Computed values

* LiTiV2F15 (R3c): r2SCAN+U+rVV10 mass density 3.27 g/cm3, formation energy ΔEcp relative to the most competing phases 19 meV atom⁻¹
* Tl2Zr4N3 (R-3m): DFT (r2SCAN) mass density 9.27 g/cm3, formation energy ΔEcp relative to the most competing phases 47 meV atom⁻¹, cohesive energy Ec 5.90 eV per atom, total DOS at the Fermi energy 0.36 per eV per atom
* In3Se4 (R-3m): r2SCAN+rVV10 mass density 6.22 g/cm3, formation energy ΔEcp relative to the most competing phases 11 meV atom⁻¹, cohesive energy Ec 3.34 eV per atom, total DOS at the Fermi energy 0.14 per eV per atom
* cesium tetrafluoroargentate(III) (CsAgF4) (Cmc21): r2SCAN+rVV10 mass density 4.30 g/cm3, formation energy ΔEcp relative to the most competing phases 47 meV atom⁻¹, cohesive energy Ec 3.14 eV per atom